Simulation summary

| crystal | symmetry | case | method | result |
|---|---|---|---|---|
| MgSc2In | Cmcm | neutral Sc vacancy, 32-atom cell, from the pure elements | DFT (r2SCAN) | defect formation enthalpy ΔHf 1.56 eV |
| scotlandite (PbSO3) | - | (010) face, thickness t = 5.3 Å | DFT (r2SCAN) | electron affinity χ 2.63 eV |